- La4PtPd3 (space group Pmm2), neutral La vacancy (next to 3 Pd and 4 Pt), 32-atom simulation cell, with respect to the elemental phases: vdW-DF-C09 (remark: doubtful: it includes the strain energy of another functional's geometry) ΔE_f 3.65 eV
- ScTi2VO6 (space group R3), neutral Sc vacancy, 40-atom supercell: r²SCAN average outward displacement of the defect's nearest neighbors 0.122 angstrom, maximum atomic displacement in the host lattice 0.155 angstrom
- FeGe2 (space group I4/mcm), (100) surface, 8.7 Å film: GGA-PBEsol surface energy γ 1.59 J m-2
- YHSe2, neutral Y vacancy in a sheet, 32-atom cell: HSEsol (remark: doubtful) CBM depth below vacuum 5.07 eV